Computed values

Mn2Co3Al [No. 65], (100) facet | DFT-r2SCAN | work function: 4.49 eV
LiHf2H6 [No. 71] | DFT-r2SCAN | net magnetic moment: 0.00 μB/atom
eta-manganese(II) nitride | DFT-r2SCAN | bulk modulus: 138 GPa
NaCaYCdF8 [I-4m2], (112) surface | DFT-r2SCAN | ionization energy: 8.55 eV
sodium sulphate-III | diffusion Monte Carlo on cohesion (with LDA's fixed nodes) | cohesive energy by diffusion Monte Carlo: 4.28 eV per atom; vs measured: Na2SO4 (Fddd): cohesive energy = 687.7 kcal/mol (standard atomization enthalpy)
LiSi2P3 [Cc] | LAK | density: 2.26 g/cm³ | energy above competing phases: -12 meV/atom
SiBCNH3Cl5 [No. 11] | diffusion Monte Carlo on cohesion (with LDA's fixed nodes, against r2SCAN) | correction by diffusion Monte Carlo to the cohesive energy: 0.04 eV per atom
Mo2Fe21C6 [No. 225] | DFT-r2SCAN | formation energy: 0.14 eV/atom
MgBeSi2As4 [No. 82] | DFT-HSE06 | calculated least direct gap: 1.79 eV
HgZn2Te3 [Cc] | r2SCAN+rVV10 | formation energy: -0.41 eV/atom
Zr2S [No. 58] | DFT-r2SCAN | bulk modulus: 136 GPa
Fe7Al [Im-3m] | r2SCAN+DMFT at 600 K with a fixed double counting, paramagnetic | paramagnet's gap by DMFT: 0.0 eV | largest instantaneous local moment along one axis by DMFT: 2.49 μB | paramagnet's largest lasting local moment along one axis by DMFT: 2.11 μB
BaAlBO4 [No. 8] | diffusion Monte Carlo on cohesion (with LDA's fixed nodes, against r2SCAN+rVV10) | correction by diffusion Monte Carlo to the cohesive energy: -0.21 eV per atom
Ca4ZnO5 [No. 79] | r2SCANh | calculated least direct gap: 4.84 eV | density: 3.91 g/cm³ | energy above competing phases: 63 meV/atom
pyrochlore thulium stannate | DFT-HSE06 (remark: 4f levels left out) | calculated least direct gap: 4.50 eV
rhombohedral lanthanum orthoferrite [No. 167], (01-18) facet | DFT-r2SCAN | surface energy: 1.26 J/m2